DFT results

At the ωB97M-V//ωB97X-D3(BJ) level, the gas-phase dissociative electron attachment e⁻ + Se(OH)(OEt) → Se(OH)⁻ + OEt (remark: not checked against measurements; a structure keeps a stray imaginary mode) shows a thermodynamic threshold (T = 0 K) of 0.64 eV.
According to r2SCAN-D4//ωB97X-D3(BJ), the gas-phase reaction e + CoI(CO)2 → Co(CO)2 + I⁺ + 2e (remark: not checked against measurements; the double hybrid and the other functionals disagree; includes a large, rough spin-orbit shift) has a thermodynamic threshold (T = 0 K) of 13.12 eV.
At the B2GP-PLYP-D3(BJ)//ωB97X-D3(BJ) level, dissociative electron attachment to gas-phase Cu(OH)2 forming OH⁻ and Cu(OH) (remark: not checked against measurements; the double hybrid and the other functionals disagree) shows a thermodynamic threshold (T = 0 K) of 0.55 eV.
According to r2SCAN-D4//ωB97X-D3(BJ), Ni(PF3)(g) + e⁻ → Ni(g) + PF3⁻(g) (remark: not checked against measurements; the double hybrid and the other functionals disagree; an electronic state is unsure) has a thermodynamic threshold (T = 0 K) of 1.81 eV.
At the PBE0-D3(BJ)//ωB97X-D3(BJ) level, the gas-phase dissociative electron attachment e⁻ + RuOBr3 → RuOBr2 + Br⁻ (remark: not checked against measurements; a ground state's spin is unsure) shows a thermodynamic threshold (T = 0 K) of -1.25 eV.
At the ωB97M-V//ωB97X-D3(BJ) level, dissociative electron attachment to gas-phase CHF2CN yielding CF2CN⁻ + H (parent molecule: difluoroacetonitrile) (remark: not checked against measurements) shows a thermodynamic threshold (T = 0 K) of 2.08 eV.
According to PBE0-D3(BJ)//ωB97X-D3(BJ), the gas-phase reaction e + BOI → BI + O⁺ + 2e (remark: not checked against measurements) has a thermodynamic threshold (T = 0 K) of 22.33 eV.
According to B2GP-PLYP-D3(BJ)//ωB97X-D3(BJ), the gas-phase ion-pair formation e⁻ + WCpH2 → WCpH⁺ + H⁻ + e⁻ (remark: not checked against measurements; a ground state's spin is unsure) has a thermodynamic threshold (T = 0 K) of 8.69 eV.
At the PBE0-D3(BJ)//ωB97X-D3(BJ) level, the gas-phase dissociative electron attachment e⁻ + Rh(hfac)(CO) → Rh(CO)⁻ + hfac (hfac: hexafluoroacetylacetonato) (remark: not checked against measurements) shows a thermodynamic threshold (T = 0 K) of 2.50 eV.
At the r2SCAN-D4//ωB97X-D3(BJ) level, the gas-phase dissociative electron attachment e⁻ + W(NtBu)(NMe2) → W(NMe2) + NtBu⁻ (remark: not checked against measurements; a ground state's spin is unsure) shows a thermodynamic threshold (T = 0 K) of 5.25 eV.
According to ωB97M-V//ωB97X-D3(BJ), the dissociative (e,2e) ionization of gas-phase BO(OH) to OH⁺ and neutral BO (remark: not checked against measurements) has a thermodynamic threshold (T = 0 K) of 19.19 eV.
At the CCSD(T)//ωB97X-D3(BJ) level, dissociative electron attachment to gas-phase PHBr2 yielding PHBr⁻ + Br (remark: not checked against measurements) shows a thermodynamic threshold (T = 0 K) of 1.02 eV.
According to r2SCAN-D4//ωB97X-D3(BJ), the gas-phase dissociative ionization e⁻ + Mo(NtBu)2(NH2) → Mo(NtBu)(NH2) + NtBu⁺ (rearranged) + 2 e⁻ (remark: not checked against measurements) has a thermodynamic threshold (T = 0 K) of 10.61 eV.
According to B2GP-PLYP-D3(BJ)//ωB97X-D3(BJ), gas-phase Ge(SiH3)2⁺ production via e⁻ + Ge(SiH3)3 → Ge(SiH3)2⁺ + SiH3 + 2e⁻ (remark: not checked against measurements) has a thermodynamic threshold (T = 0 K) of 10.11 eV.
According to PBE0-D3(BJ)//ωB97X-D3(BJ), the gas-phase dissociative ionization e⁻ + GeH2FCl → GeH2F + Cl⁺ + 2 e⁻ (remark: not checked against measurements) has a thermodynamic threshold (T = 0 K) of 17.12 eV.
According to r2SCAN-D4//ωB97X-D3(BJ), the gas-phase dissociative electron attachment e⁻ + GeHMeCl2 → GeHMeCl⁻ + Cl (remark: not checked against measurements) has a thermodynamic threshold (T = 0 K) of 2.10 eV.
According to ωB97M-V//ωB97X-D3(BJ), the gas-phase reaction e + AsHF2 → AsF2 + H⁺ + 2e (remark: not checked against measurements) has a thermodynamic threshold (T = 0 K) of 16.27 eV.
At the r2SCAN-D4//ωB97X-D3(BJ) level, the gas-phase dissociative ionization e⁻ + Al(OMe) → Al + OCH3⁺ (rearranged) + 2 e⁻ (remark: not checked against measurements) shows a thermodynamic threshold (T = 0 K) of 12.24 eV.
According to B2GP-PLYP-D3(BJ)//ωB97X-D3(BJ), the Mo(CO)5⁻ + PH3⁺ ion-pair channel of gas-phase Mo(CO)5(PH3) under electron impact (remark: not checked against measurements) has a thermodynamic threshold (T = 0 K) of 9.36 eV.
At the ωB97M-V//ωB97X-D3(BJ) level, the gas-phase dissociative ionization e⁻ + RuF2 → RuF + F⁺ + 2 e⁻ (remark: not checked against measurements) shows a thermodynamic threshold (T = 0 K) of 22.47 eV.
According to r2SCAN-D4//ωB97X-D3(BJ), the gas-phase dissociative electron attachment e⁻ + Nb(NtBu)H3 → Nb(NtBu)H2⁻ + H (remark: not checked against measurements) has a thermodynamic threshold (T = 0 K) of 1.95 eV.
At the B2GP-PLYP-D3(BJ)//ωB97X-D3(BJ) level, the gas-phase dissociative ionization e⁻ + RhMeF2 → RhMeF⁺ + F + 2 e⁻ (remark: not checked against measurements) shows a thermodynamic threshold (T = 0 K) of 12.97 eV.
According to CCSD(T)//ωB97X-D3(BJ), the dissociative (e,2e) ionization of gas-phase Ga(NH2)2 to NH2⁺ and neutral Ga(NH2) (remark: not checked against measurements) has a thermodynamic threshold (T = 0 K) of 12.75 eV.
At the r2SCAN-D4//ωB97X-D3(BJ) level, dissociative electron attachment to gas-phase OsF2 yielding F⁻ and OsF (remark: not checked against measurements; includes a large, rough spin-orbit shift) shows a thermodynamic threshold (T = 0 K) of 1.97 eV.
At the CCSD(T)//ωB97X-D3(BJ) level, the gas-phase dissociative electron attachment e⁻ + nPrCHO → CH3CH2CHCHO + H⁻ (parent molecule: butanal) (remark: not checked against measurements) shows a thermodynamic threshold (T = 0 K) of 3.13 eV.
According to PBE0-D3(BJ)//ωB97X-D3(BJ), the gas-phase ion-pair formation e⁻ + GaBr3(NCMe) → GaBr3⁻ + MeCN⁺ + e⁻ (NCMe: acetonitrile) (remark: not checked against measurements) has a thermodynamic threshold (T = 0 K) of 10.56 eV.
According to PBE0-D3(BJ)//ωB97X-D3(BJ), the gas-phase dissociative ionization e⁻ + SiCl2(OSiMe3) → SiCl(OSiMe3)⁺ + Cl + 2 e⁻ (remark: not checked against measurements) has a thermodynamic threshold (T = 0 K) of 11.49 eV.
At the CCSD(T)//ωB97X-D3(BJ) level, the gas-phase dissociative ionization e⁻ + Mg(NH2) → Mg⁺ + NH2 + 2 e⁻ (remark: not checked against measurements) shows a thermodynamic threshold (T = 0 K) of 9.55 eV.
At the r2SCAN-D4//ωB97X-D3(BJ) level, electron-impact ion-pair formation from gas-phase V(CF3)Cl3 giving rearranged V(CF3)Cl2⁺ and Cl⁻ (remark: not checked against measurements) shows a thermodynamic threshold (T = 0 K) of 7.64 eV.
At the ωB97M-V//ωB97X-D3(BJ) level, the gas-phase dissociative ionization e⁻ + MoCl2(OMe) → MoCl2 + OCH3⁺ (rearranged) + 2 e⁻ (remark: not checked against measurements) shows a thermodynamic threshold (T = 0 K) of 10.96 eV.
At the B2GP-PLYP-D3(BJ)//ωB97X-D3(BJ) level, the gas-phase dissociative ionization e⁻ + S2Cl2 → SSCl⁺ + Cl + 2 e⁻ (parent molecule: disulfur dichloride) (remark: not checked against measurements) shows a thermodynamic threshold (T = 0 K) of 11.12 eV.
At the B2GP-PLYP-D3(BJ)//ωB97X-D3(BJ) level, the gas-phase dissociative ionization e⁻ + c-Si5H10 → H9Si5 (SMILES [SiH]1[SiH2][SiH2][SiH2][SiH2]1) + H⁺ + 2 e⁻ (parent molecule: cyclopentasilane) (remark: not checked against measurements) shows a thermodynamic threshold (T = 0 K) of 17.12 eV.